Calculated properties

DFT-HSE06 predicts that Zn4In3HgAl4 (space group I4mm, #107) (remark: doubtful: it includes the strain energy of another functional's geometry) has a ΔH_mix relative to ZnInAl (P4/nmm) and ZnHgAl (P4/nmm) of 0.372 meV/atom.

PET-OMAD-S (machine-learned potential) predicts that Zn2InHgAl2 (space group P4mm, #99) has a ΔH_mix relative to ZnInAl (P4/nmm) and ZnHgAl (P4/nmm) of 3.167 meV/atom.